{"formula": "amorphous ternary oxide containing gallium and zinc in a mole ratio of 5 to 1", "case": "O atom (bonded to 2 Ga and 1 Zn; to 3 Ga without the defect; 3.12 Å from the defect) at an O vacancy (charge +2; the missing O was bonded to 2 Ga and 1 Zn; nearest metals Zn at 2.2 Å, Ga at 2.4 Å, Ga at 2.9 Å, Zn at 3.3 Å and Ga at 3.3 Å)", "xc": "DFT-r2SCAN", "remark": "not checked against measurements; a learned potential made the glass; includes a lasting rearrangement of the glass; without the cell's charged background, about 0.2 eV higher per unit of positive charge; with the core hole its sign may differ", "initial-state O 1s binding-energy shift (relative to its element's mean in the defect-free film) [eV]": 0.07, "initial-state O 1s binding-energy shift (relative to the same atom without the defect) [eV]": -0.14}
{"formula": "the reaction CH3CH2OH* → CH3CH2O* + H* on Ru(0001) precovered with 4.9 C2H5 per nm²", "case": "1.02 nm² cell", "xc": "harmonic transition-state theory on optB88-vdW//rev-vdW-DF2", "remark": "the same calculation in rev-vdW-DF2 missed its lab check on clean surfaces' barriers; the layer has a lower arrangement that the search missed; the layer rearranges into a lower form than its reference; the search may have missed a lower arrangement of the layer", "log10 of the forward rate constant in s⁻¹ (200 °C)": 9.3, "log10 of the forward rate constant in s⁻¹ (300 °C)": 9.9, "log10 of the forward rate constant in s⁻¹ (400 °C)": 10.4, "log10 of the backward rate constant in s⁻¹ (300 °C, per site at unit coverages)": 4.8}
{"formula": "α-quartz SiO2", "sg": "P3_221", "case": "Sn_Si–As_Si pair, charge 0, spin 1/2, about C1 symmetry, nucleus: Si with 4 O at 1.61 to 1.62 Å, 3.15 Å from the atom with the most spin", "xc": "r²SCAN on HSE06 geometries", "remark": "this charge is never the stable one", "net spin on the atom (in its Voronoi cell) [electrons]": 0.010}
{"formula": "clean β-Ga2O3(010) surface", "case": "reacted SiHMe3 (split into C3H9Si (on O) and H (on Ga)), coverage 0.73 per nm²", "xc": "r²SCAN on r²SCAN+rVV10 geometries", "remark": "the surface is metastable, as it has a lower form; other products may be lower", "shift of the vacuum level by the adsorbate (relative to the adsorbate-free surface) [eV]": -0.54}
{"formula": "amorphous ternary oxide containing gallium and zinc in a mole ratio of 1 to 5", "case": "Zn atom (bonded to 4 O at 1.87 to 2.13 Å), defect-free, quenched sample 7", "xc": "DFT-r2SCAN", "remark": "such values missed their lab check; a learned potential made the glass", "quadrupole coupling C_Q of ⁶⁷Zn [MHz]": 25.2, "field-gradient asymmetry η": 0.42}
{"formula": "4H-SiC(000-1), with one H on each top C atom, after adsorbing 4.1 H per nm²", "case": "removal of one surface atom as SiH(g), 0.98 nm² cell", "xc": "RPBE//r²SCAN+rVV10", "remark": "not checked against measurements; a rebuilt layer, which a real surface needn't reach; an upper bound; on the hexagonally stacked one of this polytype's two terraces", "removal energy (at the easiest site found, with any ligands taken from the surface) [eV]": 8.36}
{"formula": "As dangling bond backed by one As atom, one Ga atom and one In atom near the Al2O3 interface with the As-terminated (001) face of In0.5Ga0.5As", "case": "1.4 Å into the In0.5Ga0.5As from interface 2, the lower As-terminated (001) face of In0.5Ga0.5As against Al2O3, total charge 0, reaction: among the atoms of As-H + HCl, a step that breaks As-H, As-H and Ga-As and forms As-As and H-H", "xc": "HISS", "remark": "one path at one site in one model; a more direct path may be much lower; not checked against measurements", "forward barrier [eV]": 2.19, "reverse barrier [eV]": 0.93}
{"formula": "O2 adsorbed on fluorinated α-Al2O3(1-102), with 8.2 terminal F and 8.2 bridging F per nm²", "case": "coverage 0.82 per nm², intact", "xc": "rev-vdW-DF2//r²SCAN+rVV10", "remark": "not checked against measurements; the surface is metastable, as it has a lower form", "adsorption energy (negative if bound) [eV]": -0.09}
{"formula": "gaseous CoCl2(AsH3)⁻", "case": "triplet, in loosely held pieces, anion of: (arsine)dichlorocobalt", "xc": "ωB97X-D3(BJ)", "zero-point energy [eV]": 0.690, "lowest harmonic wavenumber [cm-1]": 18, "highest harmonic wavenumber [cm-1]": 2292}
{"formula": "monoclinic HfO2", "case": "N_O–Mg_Hf pair, charge 0, spin 1/2, on the O site with 3 Hf at a mean 2.08 Å, about C1 symmetry, nucleus: Hf with 7 O at 2.05 to 2.25 Å, 3.02 Å from the atom with the most spin", "xc": "DFT-HSE06", "remark": "the isotropic part lacks core polarization", "principal ¹⁷⁷Hf hyperfine value (smallest in size) [MHz]": 19.5, "principal ¹⁷⁷Hf hyperfine value (middle in size) [MHz]": 19.6, "principal ¹⁷⁷Hf hyperfine value (largest in size) [MHz]": 26.3}
{"formula": "lone Pt ad-atom on W(211)", "xc": "RPBE", "remark": "the same calculation in r2SCAN+rVV10 missed its lab check on metal adatoms", "adsorption energy from the free atom (negative if bound) [eV]": -6.021}
{"formula": "wurtzite AlN", "sg": "P63mc", "case": "Tc on Al's site, charge -2, spin 2, about Cs symmetry, nucleus: Al with 4 N at 1.87 to 1.90 Å, 5.09 Å from the atom with the most spin, mean of 2 alike", "xc": "DD-PBE0 on HSE06 geometries", "remark": "the sign means little, as η is near 1", "quadrupole coupling eQVzz/h of ²⁷Al [MHz]": -2.12}
{"formula": "Ir(acac)(CO)/Ir(100)", "case": "acac: acetylacetonate", "xc": "rev-vdW-DF2", "shortest bond from adsorbate Ir to surface Ir [Å]": 2.59, "shortest bond from adsorbate C to surface Ir [Å]": 2.16, "shortest bond from adsorbate O to surface Ir [Å]": 2.00, "longest C-C bond length within the adsorbate [Å]": 1.51, "longest C-O bond length within the adsorbate [Å]": 1.38, "Ir-O bond length within the adsorbate [Å]": 2.33}
{"formula": "bixbyite In2O3", "sg": "Ia-3", "case": "O_i–Mo_In pair, charge 0, spin 1/2, on the In site with 6 O at a mean 2.19 Å, about C1 symmetry, nucleus: O with 1 Mo at 1.80 Å and 2 In at 2.21 to 2.30 Å, part of the defect, 1.8 Å from the atom with the most spin", "xc": "r²SCAN on HSE06 geometries", "quadrupole coupling eQVzz/h of ¹⁷O [MHz]": 3.64, "net spin on the atom (in its Voronoi cell) [electrons]": -0.022}
{"formula": "BaF2(111)", "case": "ligand transfer F* + BCl3 → Cl* + BFCl2, which hands Cl to a top Ba atom (originally bonded to 7 F), 1.48 nm² cell", "xc": "RPBE//r²SCAN+rVV10", "remark": "r2SCAN+rVV10 missed its lab check on barriers; a lower path may exist; a more strongly bound state lies off this path; the saddle may be that of another motion", "overall barrier (largest rise from any state to a later one, desorption included) [eV]": 0.03}
{"formula": "atomic oxygen adsorbed on molybdenum (321) with CO preadsorbed at 9.0 per nm²", "case": "1.11 nm² cell", "xc": "RPBE//rev-vdW-DF2", "remark": "the same calculation in rev-vdW-DF2 missed its lab check on clean surfaces; the layer rearranges into a higher form than its reference, and a lower one may exist; the layer has a lower arrangement that the search missed; the search may have missed a lower arrangement of the layer", "formation energy (against H2O(g) and H2(g)) [eV]": -0.13}
{"formula": "5-layer MoSe2 with AbA BcB CaC AbA CaC stacking", "case": "sites lettered from the bottom, anions in capitals", "xc": "r²SCAN+rVV10", "remark": "not checked against measurements", "mean electrostatic potential at layer 5's atoms minus layer 4's (from the bottom) [mV]": 38.3, "electron transfer upward from layer 4 to layer 5 [×10¹² cm⁻²]": -1.42}
{"formula": "initially bare Cu(111), after adding 9.1 Cl per nm²", "case": "one impact of a neutral 25 eV Ar atom, incident along the normal, aimed at a point 0.1 Å from the middle of the widest gap between the top atoms, on a line that passes 0.09 Å from Cu 0.5 Å below the top and 1.39 Å from Cu 2.5 Å below the top, slab at 0 K", "xc": "r²SCAN molecular dynamics", "remark": "not checked against measurements; the total energy wasn't well conserved; one trajectory, not a mean", "kinetic energy of the reflected Ar [eV]": 3.41, "share of its energy that the reflected Ar keeps [%]": 13.6}
{"formula": "a free-standing (100) film of 6 cation layers cut from polar orthorhombic (Pca21) ZrO2", "case": "polar axis c, 1×2 cell, bare, doped with 1 Ce for Zr per 51 Å² cell, dopants in the outermost cation layer", "xc": "one-shot HSE06 on r²SCAN+rVV10 orbitals and geometries", "remark": "not checked against measurements", "solution energy (taking up fluorite CeO2 and giving off monoclinic ZrO2) [eV per Ce]": -0.319}
{"formula": "single Co atom adsorbed at the B step edge (triangular microfacet) of Os(0001)", "xc": "DFT-PBEsol", "energy at the step's foot relative to the terrace [eV]": -0.538}
{"formula": "amorphous 1:3:6 indium-gallium-zinc oxide", "case": "Zn atom (bonded to 4 O; 3.24 Å from the defect) at an O vacancy (charge 0; the missing O was bonded to 3 In and 1 Zn; nearest metals In at 2.0 Å, Zn at 2.4 Å, In at 2.5 Å, In at 2.5 Å and In at 3.0 Å)", "xc": "DFT-r2SCAN", "remark": "not checked against measurements; a learned potential made the glass; it may ionize in a larger cell; with the core hole its sign may differ", "initial-state Zn 1s binding-energy shift (relative to its element's mean in the defect-free film) [eV]": 0.25, "initial-state Zn 1s binding-energy shift (relative to the same atom without the defect) [eV]": 0.10}
{"formula": "the reaction SiHCl* → SiCl* + H* on Si/Ti-terminated C54-TiSi2(131) (axes a < b < c)", "xc": "harmonic transition-state theory on rev-vdW-DF2", "remark": "this method missed its lab check on barriers; further bonds break past the saddle", "log10 of the forward rate constant in s⁻¹ (200 °C)": 9.5, "log10 of the forward rate constant in s⁻¹ (300 °C)": 10.2, "log10 of the forward rate constant in s⁻¹ (400 °C)": 10.6, "log10 of the backward rate constant in s⁻¹ (300 °C, per site at unit coverages)": 12.8}
{"formula": "C on O's site near the interface of amorphous Al2O3 on amorphous InGa3Zn2O8", "case": "1.0 Å into the amorphous InGa3Zn2O8 from interface 1", "xc": "HISS", "remark": "one site in one model; the glass itself may hold the carrier; includes a wider rearrangement of the stack; an unsure charge correction; the same calculation in HSE06 missed its lab check", "transition level above valence band of amorphous InGa3Zn2O8 (+6/0) [eV]": 3.62}
{"formula": "ZnInGaO4", "sg": "R3m", "case": "Gd_In, ordered model, neutral", "xc": "DFT-r2SCAN", "on-site force constant of Gd (softest direction) [eV/Å²]": 9.1, "on-site force constant of Gd (intermediate direction) [eV/Å²]": 18.1, "on-site force constant of Gd (stiffest direction) [eV/Å²]": 18.1}